Simulation summary

formula  space group  case  functional  result
Ta$_7$Ca$_6$N$_{14}$  R$\bar{3}$  wavelength: 555, thickness: 200  PBEsol, for the best-conducting or the mean polarisation  lowest plasmon energy (best-conducting or mean polarization) 1.63 eV
LaPaO4  R-3m  temperature: 300  r²SCAN  κ$_{ph}$ ∥ c (300 K, BTE, r2SCAN) 9.69 W/(m·K)